## TaTi2SnSe8 [P2/m], +3.38% shear strain between [100] and [010]
SCAN results
DOS near E<sub>F</sub> (about ±0.4 eV): 0.301 states/eV per atom

## ZrTaTi<sub>2</sub>Ge<sub>2</sub>Si<sub>6</sub> [C2]
AM05 results
DOS near E<sub>F</sub> (about ±0.4 eV): 0.285 states/eV per atom

## Ti<sub>6</sub>TaVC<sub>4</sub> [Cm], at 9 gigapascals
DFT-PBEsol results
DOS near E<sub>F</sub> (about ±0.4 eV): 0.613 states/eV per atom

## Ta<sub>3</sub>VS<sub>10</sub> [P4mm], at 1 gigapascals
vdW-DF-cx results
DOS near E<sub>F</sub> (about ±0.4 eV): 0.496 states/eV per atom
electron spin polarization in an energy window around E<sub>F</sub>: 12.40 %

## Sn<sub>5</sub>SbAs<sub>6</sub> [Cm]
rev-vdW-DF2 results
DOS near E<sub>F</sub> (about ±0.4 eV): 0.417 states/eV per atom

## Pt<sub>3</sub>Ga<sub>7</sub> [Im-3m]
DFT-PBE results
remark: doubtful
DOS near E<sub>F</sub> (about ±0.4 eV): 0.289 states/eV per atom

## ScMn<sub>6</sub>Sn<sub>6</sub> [P6/mmm], non-spin-polarized
DFT-r2SCAN results
remark: doubtful
DOS near E<sub>F</sub> (about ±0.4 eV): 1.516 states/eV per atom

## TaMo<sub>3</sub>S<sub>8</sub> [P-6m2], +4.5% strain applied along the [0001] axis
GFN1-xTB (tight binding) results
remark: doubtful: it relaxed to a cell whose proportions differ from the given one's by over 8%
DOS near E<sub>F</sub> (about ±0.4 eV): 0.203 states/eV per atom
E<sub>strain</sub>: 7.179 meV atom⁻¹
uniaxial stress (tension positive): 2.531 GPa

## AuPd9In2 [Cmmm], at 6 GPa
optB88-vdW results
remark: doubtful
DOS near E<sub>F</sub> (about ±0.4 eV): 0.731 states/eV per atom

## W2Re2S4TeSe3 [Pm]
DFT-PBE results
DOS near E<sub>F</sub> (about ±0.4 eV): 0.391 states/eV per atom

## Al<sub>2</sub>Pt [I4/mcm], in the unit cell of Al<sub>2</sub>Cu
optB86b-vdW results
DOS near E<sub>F</sub> (about ±0.4 eV): 0.324 states/eV per atom

## TiPt3SSe7 [Pm], at 4 GPa
PBE+D3(BJ) results
remark: doubtful
DOS near E<sub>F</sub> (about ±0.4 eV): 0.266 states/eV per atom